DFT (r2SCAN) gives substitutional Nb on the Si site in 4H-silicon carbide [P63mc] (-1 charge state with 2 unpaired electrons, at the Si k site of the 4H polytype) (remark: rough, as its electronic state depends on the k-points) an off-centre shift of niobium relative to the lattice site of 0.26 angstrom.